Calculated properties

monoclinic SnGe (tin germanide) (P2/c) / r2SCAN / length of lattice vector a: 3.083 angstrom / b: 7.832 angstrom / unit-cell parameter c: 4.126 angstrom / D_calc: 6.856 g/cm³ / average distance from each atom to its closest neighbor: 2.742 angstrom / β angle of the conventional unit cell: 111.5 °
orthorhombic Cu3TaAs2I2 (Cmm2), at p = 1.5 GPa / PBEsol / length of lattice vector a: 8.037 angstrom / b: 8.011 angstrom / unit-cell parameter c: 5.728 angstrom / D_calc: 6.980 g/cm³ / average distance from each atom to its closest neighbor: 2.439 angstrom / shortest bond length from As to its first coordination sphere: 2.366 angstrom
trigonal Zn4S3Se (P3m1), -2% [11-20] uniaxial strain / PBEsol / length of lattice vector a: 3.839 angstrom / unit-cell parameter c: 12.62 angstrom / D_calc: 4.569 g/cm³ / average distance from each atom to its closest neighbor: 2.328 angstrom / shortest bond length from Zn to its first coordination sphere: 2.308 angstrom / maximum first-shell Zn–neighbour separation r_max: 2.440 angstrom
tetragonal Al3As2Sb (I-4m2) / PBE / length of lattice vector a: 4.172 angstrom / unit-cell parameter c: 17.65 angstrom / D_calc: 3.812 g/cm³ / average distance from each atom to its closest neighbor: 2.531 angstrom / shortest bond length from Sb to its first coordination sphere: 2.644 angstrom / maximum first-shell Sb–neighbour separation r_max: 2.644 angstrom
rhombohedral HfVO4 (hafnium vanadium oxide) (R-3m) / PBEsol / length of lattice vector a: 3.468 angstrom / unit-cell parameter c: 16.65 angstrom / D_calc: 8.429 g/cm³ / average distance from each atom to its closest neighbor: 2.060 angstrom
ZrSnTe4 (P-3m1), +1% biaxial strain in the (0001) plane / r2SCAN+D3(BJ) / length of lattice vector a: 4.092 angstrom / unit-cell parameter c: 13.32 angstrom / D_calc: 6.194 g/cm³ / average distance from each atom to its closest neighbor: 2.932 angstrom / shortest bond length from Sn to its first coordination sphere: 2.940 angstrom / maximum first-shell Sn–neighbour separation r_max: 2.940 angstrom
B2 AuZn (Pm-3m) / PBEsol / length of lattice vector a: 3.129 angstrom / D_calc: 14.21 g/cm³ / average distance from each atom to its closest neighbor: 2.710 angstrom / shortest bond length from Au to its first coordination sphere: 2.710 angstrom / maximum first-shell Au–neighbour separation r_max: 2.710 angstrom [experimental value: a = 3.146 Å (B2 (CsCl type))]
monoclinic Sr4AgCuO8 (strontium silver copper oxide) (C2/m), -4.5% isotropic strain within the (001) plane / PBE / length of lattice vector a: 12.46 angstrom / b: 3.842 angstrom / unit-cell parameter c: 8.163 angstrom / D_calc: 5.736 g/cm³ / average distance from each atom to its closest neighbor: 2.064 angstrom / shortest bond length from O to its first coordination sphere: 1.908 angstrom